Simulation summary

Formula & Space group & Method & Remark & Formation energy [eV/atom] \\
\hline
MgPdBN & P4/nmm, tetragonal & DFT-r2SCAN & - & -0.66 \\
Ta3Cr3C2N4 & P3m1, trigonal & MACE-MPA-0 (machine-learned potential) & - & -0.56 \\
InGa3NSb3 & P3m1, trigonal & SevenNet-0 (machine-learned potential) & - & 0.11 \\
CdHgZn2Te2Se2 & P1 & DFT-HSE06 & - & -0.60 \\
TiNb6Ge & Amm2, orthorhombic & DFT-r2SCAN & - & -0.12 \\
WMo4Al3 & I4/mcm, tetragonal & DFT-r2SCAN & - & -0.15 \\
TiRuSi & P-62m, hexagonal & PET-MAD-S 1.6 (machine-learned potential) & - & -0.92 \\
Zr2NbB4 & Immm, orthorhombic & DFT-r2SCAN & - & -0.82 \\
HfZrGe2O8 & C2/m, monoclinic & revTPSS & doubtful: it includes the strain energy of another functional's geometry & -2.49 \\
Ti2PdSb3 & P-4m2 & PET-OMat-S (machine-learned potential) & - & -0.40 \\
V2TiReS8 & Amm2, orthorhombic & PET-OMat-S (machine-learned potential) & doubtful: it includes the strain energy of another functional's geometry & -0.88 \\
LaFe2Ge & P6_3/mmc, hexagonal & WC & doubtful: it includes the strain energy of another functional's geometry & -0.17 \\
Mo4ZrS10 & P-3m1, trigonal & rev-vdW-DF2 & - & -0.89 \\
MgScRhPt & F-43m & DFT-PBEsol & - & -0.92 \\
PbMg2Cl6 & P-31m, trigonal & DFT-r2SCAN & - & -1.88 \\
Zr2Pd2InP & I-42d, tetragonal & DFT-r2SCAN & - & -0.79 \\
PdCo2AsTe & P2_1/m, monoclinic & SevenNet-0 (machine-learned potential) & - & -0.29 \\
Ni3Cd & I4/mmm, tetragonal & DFT-PBEsol & - & 0.12 \\
Sc4Au3Zn & P4/mmm, tetragonal & DFT (LDA) & doubtful: it includes the strain energy of another functional's geometry & -0.77 \\
Ba2Zn2AsSbF2 & P4mm, tetragonal & DFT-r2SCAN & - & -2.04 \\
Ta6Ni7 & R-3m, rhombohedral & DFT-PBEsol & - & -0.29 \\
CsBrI6 & R-3m, rhombohedral & DFT-r2SCAN & - & -0.67 \\
Ti6In2N & P-3m1, trigonal & optB88-vdW & doubtful: it includes the strain energy of another functional's geometry & -0.61 \\
Sc3Li4Si4 & Immm, orthorhombic & DFT-PBEsol & - & -0.49 \\
MnZnF4 & Pnc2 & DFT-PBEsol & not the ground state & -2.26 \\
LiSmS2 & Fd-3m, cubic & DFT-PBEsol & - & -1.69 \\
Mn2Co3 & R-3m & DFT-PBEsol & - & 0.11 \\
Ti4C2TeSe & P-6m2, hexagonal & DFT-PBEsol & - & -1.01 \\
GeHfO3 & R3m & MACE-MPA-0 (machine-learned potential) & - & -2.67 \\
HfCo5 & Cmmm, orthorhombic & DFT-PBEsol & - & -0.13 \\
Ti3WSe3Te5 & P3m1, trigonal & DFT-HSE06 & doubtful: it includes the strain energy of another functional's geometry & -0.72 \\
ScTaBi & I4/mmm, tetragonal & DFT-r2SCAN & - & -0.30 \\